First-principles data

Q: What does r²SCAN give for cubic MoFeSi [F$\bar{4}$3m]?
A: The number of electrons in occupied 4d states per Mo atom is 5.2, the occupied Mo 4d band center relative to the Fermi level is -2.58 eV, the number of electrons in occupied 3d states per Fe atom is 7.0, the occupied Fe 3d band center relative to the Fermi level is -1.82 eV, the number of electrons in occupied 3p states per Si atom is 3.0 and the occupied Si 3p band center relative to the Fermi level is -3.28 eV.

Q: What does r²SCAN give for orthorhombic CaGa [Pnma]?
A: The ε$_2$^inter(0.5 eV) is 54, the ε$_2$^inter(0.75 eV) is 26, the ε$_2$^inter(1 eV) is 23, the ε$_2$^inter(1.25 eV) is 20, the ε$_2$^inter(1.5 eV) is 20 and the ε$_2$^inter(2 eV) is 13.

Task: estimate the HSE06 result for monoclinic Cs$_2$RbTlI$_4$ [P2/m].
Answer: calculated energy gap 4.22 eV

Q: What does r2SCAN+SOC give for RbK2P [Fm-3m]?
A: The r2SCAN band gap with spin-orbit coupling is 1.63 eV.

Task: estimate the r²SCAN result for orthorhombic VFe$_3$Al$_2$ [Cmmm].
Answer: V 3d contribution to N(E$_F$) in states per eV per V atom 0.31, Fe 3d contribution to N(E$_F$) in states per eV per Fe atom 0.97 and Al 3p contribution to N(E$_F$) in states per eV per Al atom 0.11

Q: What does r²SCAN give for Li3AmO4 [I4/mmm]?
A: The V/N is 10.1 A^3/atom.

Q: What does r²SCAN give for orthorhombic HfMn$_2$Al$_{10}$ [Cmcm]?
A: The modulus of the Mn atomic spin moment with SO coupling is 2.08 μB.

Task: estimate the r2SCAN+rVV10 result for La3AgGeTe7 [P63].
Answer: V/N 31.7 A^3/atom